Task: estimate the DFT-r2SCAN result for the (001) surface of Cu2ZnSiTe2S2 (space group C2) (ending in half a plane of Zn over Te).
Answer: surface energy γ 0.48 J/m^2

Q: What does DFT-HSE06 give for the (100) surface of CrF5 (space group Pbcm) (ending in F over 2 F, from the bulk band edges)?
A: The E_vac − E_VBM is 10.93 eV.

Q: What does DFT-r2SCAN give for the (010) surface of NaAuO2 (space group Cmcm) (ending in Na over 2 O)?
A: The half the trace of the surface stress tensor (tensile positive) is -0.3 N/m.

Task: estimate the DFT-r2SCAN result for a (112̄0) slab of calcium silver arsenide (CaAgAs) (space group No. 189) (outermost layer a half layer of Ca, subsurface Ca).
Answer: workfunction 2.73 eV

Q: What does DFT-r2SCAN give for the (001) surface of Sr2CoAuN (space group P4/mmm) (ending in Sr2N over CoAu and, on the other side, ending in CoAu over Sr2N)?
A: The γ_avg is 1.11 J/m^2 and the mean surface stress (fxx + fyy)/2 (tension positive) is 1.1 N/m.

Task: estimate the r2SCAN with HSE06 band edges result for a zirconium vacancy (V_Zr) in hafnium zirconium oxide (Hf₇ZrO₁₆) (space group No. 1).
Answer: E(3-/4-) - E_VBM 1.85 eV and E_CBM - E(3-/4-) 4.06 eV

Q: What does r2SCAN+rVV10 give for GeVTe₃ (101) (space group No. 2) (outermost layer Te, subsurface Ge)?
A: The half the trace of the surface stress tensor (tensile positive) is 0.4 N/m.

Task: estimate the DFT-r2SCAN result for a (001) slab of lithium gadolinium chloride (LiGdCl₄) (space group No. 88) (outermost layer 2 Cl, subsurface LiGd).
Answer: Cl surface-atom displacement along the outward normal, referenced to the slab center 0.18 angstrom